Calculated properties

According to SevenNet-l3i5 (machine-learned potential), orthorhombic ordered Ta₃Te₁.₅S₀.₅ (Amm2) (remark: doubtful: it includes the strain energy of another functional's geometry) has an energy of mixing from Ta3Te2 and Ta3S2 in the I4/mmm structure of -2.834 meV/atom.
At the vdW-DF-cx level, orthorhombic Ta₃TeS (Cmcm) (remark: doubtful: it includes the strain energy of another functional's geometry) shows an energy of mixing from Ta3Te2 and Ta3S2 in the I4/mmm structure of -7.658 meV/atom.